DFT results

According to r2SCAN, with independent particles, cubic Sc3HfTc2Al2 (Pn-3m, cubic) has an optical constant k of the film at 365 nm of 3.13 and a real part of the film's complex refractive index at 365 nm of 3.30.

According to r2SCAN, with independent particles, monoclinic Mo3AlGe4Si (C2, monoclinic) has an optical constant k of the film at 365 nm of 2.50 and a real part of the film's complex refractive index at 365 nm of 3.95.